DFT results

crystal  symmetry  case  method  net spin moment [μB/atom]
CoCu  R-3m  +1.5% uniaxial strain along [11-20], other dimensions held  DFT (LDA)  0.78
V₂SnS₆  -  two-dimensional crystal  DFT-PBE  0.22